DFT-PBEsol predicts that YScIn2N4 (space group P21/m) has an elastic-constant Debye temperature T$_{D}$ of 553.9 K.